Calculated properties

According to HSE06 on r²SCAN geometries, an O atom (bonded to 1 Ga and 3 Zn at 1.88 to 2.13 Å) in gallium zinc oxide (amorphous, 1 Ga per 2 Zn) (defect-free, melt-quenched sample 3) (remark: such values missed their lab check; a learned potential made the glass) has a ¹⁷O quadrupolar coupling constant C_Q of -3.17 MHz.

At the TASK level, indium interstitial near the heterointerface of an amorphous HfO2 film on amorphous InGaZn4O7 (2.7 Å into the amorphous HfO2 from interface 1, bonded to 5 O at charge +3, bonded to 2 Hf + 3 O at charge +1) (remark: one site in one model; shallow levels aren't counted) shows a lowest-formation-energy charge state across the whole amorphous InGaZn4O7 band gap of 3 e.

According to HSE06 ΔSCF on r²SCAN+rVV10 geometries, a surface Hf atom (bonded to 3 O and 3 F, and to F of the adsorbate; 2.7 Å below the adsorbate-free surface's top heavy atom) beside intact adsorbed XeF2 on a-HfO2 with F coverage of 6.7 nm⁻² (adsorbed at an areal density of 0.84/nm²) (remark: its lab check passed, but had no case like this; one small patch, and a learned potential made the glass; the surface is metastable, as it has a lower form; its calibration, in a metal, may not carry over; at best metastable, as a reacted form is lower; less sure for a transition metal in a compound) has an EB(Hf 4f7/2) (adsorbate-free surface E_vac = 0, calibrated to one experimental line) of 22.76 eV.

According to PBEsol, the band of the antisymmetric C-H stretch of CH3 bonded to three Mo (the lower in wavenumber of 2 such; one mode per cell) at the reacting site after the step AlMe3 → AlMe2* + Me* on bare Mo(110) (1.1 nm² cell) (remark: such values missed their lab check in r2SCAN+rVV10; the product may have lower forms) has a wave number (harmonic) of 2666 cm^-1.

At the level of a mean-field microkinetic model on r²SCAN+rVV10//rev-vdW-DF2 (worse than guessing on published processes), thermal atomic layer deposition of Ti5Si3 from Ti(CH3)Cl3 followed by SiH3Cl on the mixed Si/Ti-terminated Ti5Si3(0001) surface (doses: 10 Pa for 2 s then 100 Pa for 10 s, with 5 s purges) (remark: this model missed its lab check; growth from the precursor alone may be false; the model has no sink for the precursor's carbon, so any that stays limits growth; saturation is unsure, as dense layers rebuild the surface; no growth of Ti5Si3, with solid SiC favoured; that may be false, as this functional puts deposition too far uphill; not yet steady; the outcome rests on a by-product's vapour pressure, which is very unsure) shows a net Si GPC at 200 °C of 0.00 atoms/nm² and a net Ti GPC at 200 °C of 0.00 atoms/nm².

According to r2SCAN, Te_P at the Ga-core Lomer edge dislocation in GaP [No. 216] (Burgers vector 1/2⟨110⟩, line along ⟨110⟩, glide plane (001), core structure: 5/7 ring, one defect per 15.4 Å of line) (remark: the crystal between the cell's cores is strongly sheared) has a distance between tellurium and its closest atom in the bulk, charge +1 of 2.64 Å and a Löwdin charge of Te in the bulk, charge state +1 of 0.32 e.

At the ωB97M-V/SMD//B3LYP-D4 level, the scission by HF(aq) with H3PO4(aq) of the Si–N bond in the Si(NH2)(OH)2-NHSiH3 cluster model of SiN_x (reactants plus 3 explicit H2O, preformed etchant complex conc. 1 M, associative mechanism) (remark: this method missed its lab check; the change with temperature is unreliable; probably overstates the barrier, as another protonated group would leave first; ωB97M-V's Si-N barriers are far below those from measured etch rates) shows an overall free-energy barrier ΔG‡ (80 °C, largest climb from the reactants or any earlier minimum) of 54.7 kJ/mol, a log10 k (Eyring, per bond, k in s⁻¹, 80 °C, 1 M preassociated etchant) of 4.8, an overall free-energy barrier ΔG‡ (160 °C, largest climb from the reactants or any earlier minimum) of 53.3 kJ/mol and a log10 k (Eyring, per bond, k in s⁻¹, 160 °C, 1 M preassociated etchant) of 6.5.

At the HSE06 + one-dimensional multiphonon theory level, interstitial C (C(i)) in monoclinic ZrO2 (N↑ − N↓ equivalent to 0 μB at q = +2 and 1 μB at q = +1) (remark: one charge is never the lowest (negative U); the host also self-traps holes; depends on where the coupling is taken; such values missed their lab check badly, and real capture can be far faster) shows a direct non-radiative multiphonon capture cross-section for holes at 300 K, defect initially in charge state +1 of 7e-23 cm², a direct non-radiative multiphonon capture cross-section for holes at 150 K, defect initially in charge state +1 of 1.6e-24 cm², a direct non-radiative multiphonon capture cross-section for holes at 450 K, defect initially in charge state +1 of 1.5e-21 cm², a Cp (300 K, direct multiphonon capture, defect charge q = +1 before capture) of 4.5e-16 cm³/s and an activation energy of the hole capture cross section near 300 K for charge state +1 of 0.18 eV.

According to PBEsol on HSE06 geometries, vanadium (V, which isn't a vacancy) on Si's site next to interstitial C in 4H-SiC [P63mc] (4H polytype, charge 0, spin 1/2, on the quasi-cubic site of Si, about Cs symmetry, nucleus: V with 5 C at 1.87 to 2.04 Å, part of the defect and with the most spin) has an atomic spin population (Voronoi partitioning) of 0.505 electrons.

According to detailed balance with unit sticking on rev-vdW-DF2, Ni(iPr-amd)2 adsorbed on Al-terminated NiAl(100) (iPr-amd: N,N'-diisopropylacetamidinate) (remark: this method missed its lab check on binding energies; an adsorbed state has a lower form, perhaps behind a barrier; some starts fell apart, so it may be short-lived) has a log10 of the desorption rate constant in s⁻¹ at 200 °C of 7.9, a log10 of the desorption rate constant in s⁻¹ at 300 °C of 9.9 and a log10 of the desorption rate constant in s⁻¹ at 400 °C of 11.3.

According to r2SCAN, cubic SrTiO3 (Pm-3m) with Cl at 2.08% of the O positions and a dopant density of 1.0 × 10²¹ /cm³ (periodically doped with neutral impurities, r2SCAN cell parameters from before doping, excluding SOC) (remark: the same calculation in HSE06 missed its lab check; forms that distort the whole host were lower) has a m*e,opt of the undoped host in the RBA at matched carrier density of 0.737 m0 and a ħω_p (unscreened, undoped host in the RBA, equal electron density) of 1.40 eV.

According to HSE06, monoclinic (P21/c) Hf0.5Zr0.5O2 with Tm on 6.25% of the cation sites and compensating vacancies on 1.56% of the O sites (stress-free, one quasi-random Hf15Zr15Tm2O63 cell) (remark: not checked against measurements) has a mean optical dielectric constant of 4.32.

According to r2SCAN, an In atom (neighbours O at 2.10, 2.14, 2.20, 2.23, 2.26 and 2.39 Å; nearest metal Zn at 2.89 Å; 5.44 Å from the defect) at an O vacancy holding one H (charge 0; as H on metal; the missing O was bonded to 1 In and 2 Zn; nearest metals Zn at 1.8 Å, Zn at 1.9 Å, In at 2.7 Å, Zn at 3.2 Å and Zn at 3.7 Å) in amorphous In-Zn oxide (In:Zn = 1:1) (remark: a learned potential made the glass; this form is never the stable one in HSE06) has a s-channel spin population in the atom's projector augmented-wave sphere of 0.001 electrons, a p-orbital spin population in the atom's PAW sphere of 0.000 electrons and a d component of the site-projected spin magnetisation (PAW sphere) of 0.000 electrons.

At the r²SCAN on HSE06 geometries level, a defect pair of a S substitutional on As and the Ga vacancy (S(As)–V(Ga)) in zinc blende GaAs [No. 216] (charge 0, spin 1, about Cs symmetry, nucleus: As with 4 Ga at 2.45 to 2.48 Å, 4.11 Å from the atom with the most spin, mean of 2 alike) (remark: the ground state is unsure) shows an eQV_zz/h at the ⁷⁵As nucleus of 14.4 MHz and an atomic spin population (Voronoi partitioning) of 0.043 electrons.

At the r²SCAN+rVV10 level, a wurtzite-type Al0.75Y0.25N(0001) capacitor with Ta-terminated TaC(111) electrodes at zero bias (8 cation layers thick, ordered alloy with minority cations in zigzag chains, rock-salt TaC strained to match the film, abrupt interfaces, single domain) (remark: not checked against measurements) shows a principal strain ε_min of the electrode constrained to the film lattice (negative if compressive) of 2.1 % and a maximum principal strain of the electrode matched to the film (tensile positive) of 6.2 %.

According to transition-state theory on RPBE with r²SCAN+rVV10's prefactor, a single copper adatom on the (111) surface of platinum with quarter-monolayer carbon coverage (remark: not checked against measurements; the added element's arrangement is assumed) has an adatom hop rate per path along the easy diffusion direction at 25 °C of 2.3e+06 s⁻¹, an adatom hop rate per path along the easy diffusion direction at 100 °C of 4.1e+07 s⁻¹, an adatom hop rate per path along the easy diffusion direction at 250 °C of 1.1e+09 s⁻¹ and an adatom hop rate per path along the easy diffusion direction at 400 °C of 6.6e+09 s⁻¹.